Simulation summary

crystal, system, functional, remark, result
C2H4 adsorbed on Hf/N-terminated HfN(100), -, detailed balance with unit sticking on optB88-vdW//rev-vdW-DF2, the same calculation in rev-vdW-DF2 missed its lab check on binding energies, log10 of the desorption rate constant in s⁻¹ (200 °C) 4.2; log10 of the desorption rate constant in s⁻¹ (300 °C) 6.3; log10 of the desorption rate constant in s⁻¹ (400 °C) 7.7
amorphous In-Ga-O with In:Ga = 1:5, "O atom (bonded to 4 Ga; 2.67 Å from the defect) at interstitial H (charge +1; as a hydroxyl; nearest metals Ga at 2.3 Å, Ga at 2.6 Å, Ga at 2.8 Å, Ga at 2.8 Å and Ga at 2.8 Å)", LAK on r²SCAN geometries, such values missed their lab check; a learned potential made the glass, quadrupole coupling C_Q of ¹⁷O 2.14 MHz